Compound & Symmetry & Functional & Intensity reflection coefficient at 450 nm [%] & Intensity reflection coefficient at 550 nm [%] & Intensity reflection coefficient at 633 nm [%] & Intensity reflection coefficient at 650 nm [%] \\
\hline
LaRhAl$_{4}$ & No. 51 & DFT (r2SCAN) & 57 & 58 & 58 & 58 \\